Simulation summary

We ran HSE06 on LiHfRhPb intermetallic (F$\bar{4}$3m, No. 216) and found that its median energy of the optical transitions is 3.826 eV.